Simulation summary

formula, symmetry, system, functional, remark, result
wurtzite GaN, P63mc, "Mg_Ga–Va_Ga pair, charge -1, spin 3/2, about C1 symmetry, nucleus: Ga with 4 N at 1.93 to 1.95 Å, 5.15 Å from the atom with the most spin", r2SCAN on HSE06 geometries, the isotropic part lacks core polarization; in a test radical the isotropic part was over 25% off the all-electron value, ⁶⁹Ga isotropic hyperfine coupling -33.9 MHz; ⁶⁹Ga anisotropic hyperfine parameter b (A∥ = a + 2b) 1.00 MHz
pristine Ru(0001), -, "reaction SiH3(NiPr2) → SiH3* + NiPr2* (SiH3(NiPr2) = (diisopropylamino)silane) at a full inhibitor layer of butanethiol (bound by BuSH → C4H9S* + ½ H2; 5.7 per nm²), 1.57 nm² cell", rev-vdW-DF2//r2SCAN+rVV10, "not checked against measurements; from a constrained structure, not a true saddle; the inhibitors move aside, over an unknown barrier", "transition-state energy relative to the separated reactants 5.46 eV; E_TS − E_IS, with the adsorbed state as initial state (IS) 5.79 eV; inhibitor-induced shift in transition-state energy (inhibited minus uninhibited surface, each at its best site) 7.85 eV"
"SiO2(101) (α-cristobalite, single SiOH: 4.9 nm⁻²)", -, "C atom (in C8H19HfN2; bonded to 3 H and C; one of 4 alike) of the adsorbed product of the step O-Hf(NEt2)3* → O-Hf(NEt2)(NEtCHMe)* + HNEt2 (earlier: Hf(NEt2)4 binds at O-H and loses NEt2 as HNEt2), coverage 0.61 per nm²", r2SCAN ΔSCF on r2SCAN+rVV10 geometries, "its lab check passed, but had no case like this; the product may have lower forms", C 1s core-electron binding energy (CEBE) from the adsorbate-free substrate's vacuum level on a scale anchored to one measured line 289.84 eV
amorphous Ta2O5 surface with an OH density of 4.7 nm⁻², -, "reaction O-H* + Ru(EtCp)2 → O-Ru(EtCp)* + EtCpH (Ru(EtCp)2 = bis(ethylcyclopentadienyl)ruthenium) at a full inhibitor layer of (dimethylamino)trimethylsilane (bound by SiMe3(NMe2) + H* → SiC3H9* + C2H7N; 3.9 per nm²), 1.27 nm² cell", HSE06-D3(BJ)//r2SCAN+rVV10, "not checked against measurements; from a constrained structure, not a true saddle; one patch of a glass that a learned potential made; the slab has a lower form", "transition-state energy relative to the separated reactants 6.32 eV; inhibitor-induced shift in transition-state energy (inhibited minus uninhibited surface, each at its best site) 6.22 eV"
an adatom of H on free-standing monolayer 2H-MoTe2, -, -, rev-vdW-DF2, the same atoms are lower as another defect; not checked against measurements, binding energy of the free neutral atom to the sheet (positive if bound) 0.84 eV
"freestanding (011)-oriented ZrO2 thin film 8 cation layers thick, cut from the ferroelectric orthorhombic Pca2_1 phase", -, "polar axis c, with 2 H2O taken up on each face and 1 × (H⁺ taken off on the positive face and H⁺ added on the negative face) per 38 Å² cell", r2SCAN+rVV10, not checked against measurements, average bond length in cation layer 1 from the positive polar surface 2.088 Å; average bond length in cation layer 2 from the positive polar surface 2.152 Å; average bond length in cation layer 3 from the positive polar surface 2.148 Å; average bond length in cation layer 4 from the positive polar surface 2.148 Å; average bond length in cation layer 5 from the positive polar surface 2.147 Å; average bond length in cation layer 6 from the positive polar surface 2.150 Å
amorphous InGaZnO4 generated with a cooling rate of 3 K/ps, -, "O atom (bonded to 1 In and 3 Zn at 1.94 to 2.11 Å), defect-free, quenched sample 7", HSE06 on r2SCAN geometries, such values missed their lab check; a learned potential made the glass, C_Q (e²qQ/h) of ¹⁷O -1.89 MHz
water-solvated C4H6O5, -, "singlet, protonated at alcohol O and carboxyl O ×2; ligand, in any protonation state: L-malate", ωB97M-V/SMD//B3LYP-D4 with no outer waters, -, "energy of the highest occupied molecular orbital -10.602 eV; LUMO energy level (E_LUMO, potentially a diffuse state) 0.840 eV; continuum solvation free energy ΔG_solv -75.2 kJ/mol; molecular dipole moment 5.03 D"
amorphous indium gallium zinc oxide with an atomic ratio of In:Ga:Zn = 5:1:3, -, "In atom (bonded to 5 O; 3.58 Å from the defect) at interstitial H (charge -1; as H on metal; nearest metals In at 2.0 Å, In at 2.0 Å, Zn at 2.4 Å, Zn at 2.8 Å and In at 3.6 Å)", r²SCAN, "not checked against measurements; a learned potential made the glass; usually not the lowest form at this charge; without the cell's charged background, about 0.2 eV higher per unit of positive charge; with the core hole its sign may differ", initial-state In 1s core-level shift (CLS) from the mean In binding energy in the defect-free film 0.12 eV; initial-state ΔBE(In 1s) vs. the same atom without the defect 0.02 eV
gaseous IrCp(CO)(PH3), -, name: carbonyl(cyclopentadienyl)(phosphine)iridium, r2SCAN-D4//ωB97X-D3(BJ), not checked against measurements; the ion is at best metastable; a dipole-bound anion wouldn't show in this basis, electron affinity E(optimized neutral) − E(optimized anion) 0.13 eV
C, Fd-3m, "Si on C's site next to interstitial H, charge +1, atom: C with 3 C at 1.52 Å and 1 Si at 1.72 Å, 1.7 Å from the defect", r2SCAN ΔSCF, such values missed their lab check, "E_B(C 1s) − E_B(C 1s, perfect crystal) -0.54 eV; initial-state term of ΔE_B(C 1s) (defective minus perfect crystal) -0.61 eV; final-state relaxation contribution to the C 1s BE shift from the perfect-lattice value 0.07 eV"
monoclinic HfO2, P21/c, "Se_O, on the O site with 4 Hf neighbours at a mean 2.20 Å, net spin 0 μB at charge +6 and 1 μB at charge +5, in a metastable form at charge +6", r²SCAN, "it has rearranged away from the named sites; one charge is never the lowest (negative U); an unsure charge correction; one vibration describes it poorly; one charge would lose its carrier to a band; the host also self-traps holes; such barriers missed their lab check, and real ones can be far lower", classical barrier for hole capture at charge state +5 (configuration-coordinate diagram) 0.86 eV
"ZrO2:Ce in the polar orthorhombic phase at 6.25% cation substitution, the dopants filling adjacent (010) cation planes in turn", -, "stress-free, Zr30Ce2O64 cell", GGA-PBEsol, -, "direction-averaged clamped-strain static permittivity 27.9; static dielectric constant for E ∥ a (long axis), clamped cell 23.7; low-frequency dielectric constant along [010], clamped cell 30.0; static dielectric tensor component ε_33 at fixed strain, with 3 along the polar axis c 29.9"
α-Al2O3, R-3c, "interstitial Fe, charge +1, spin 3/2, about Ci symmetry, nucleus: Al with 6 O at 1.84 to 1.97 Å, 3.68 Å from the atom with the most spin, mean of 2 alike", r2SCAN on HSE06 geometries, the isotropic part lacks core polarization, isotropic ²⁷Al HFCC 1.73 MHz; ²⁷Al dipolar hyperfine coupling b (A_∥ = a_iso + 2b) 0.47 MHz
electron-induced ion-pair dissociation of gaseous Pt(CO)3(NH3) into NH3⁺ and Pt(CO)3⁻, -, -, B2GP-PLYP-D3(BJ)//ωB97X-D3(BJ), not checked against measurements, reaction threshold energy from thermochemistry at 0 K 9.00 eV
nickel adatom on tungsten (110), -, -, RPBE, the same calculation in r2SCAN+rVV10 missed its lab check on barriers, minimum activation energy for surface diffusion by hopping 0.440 eV